Computed values

crystal; case; method; remark; transition-state energy relative to the neutral passivated site and a hole at the Si0.75Ge0.25 valence-band maximum [eV]
Si₂O≡Si• centre near the interface of SiO2 on Si0.75Ge0.25(001) pseudomorphically strained to Si; 0.7 Å into the Si0.75Ge0.25 from interface 2, total charge +1, reaction: Si-F → bare Si + F in a nearby bond; r²SCAN; "one path at one site in one model; more than one step, with one saddle converged; not checked against measurements"; 3.13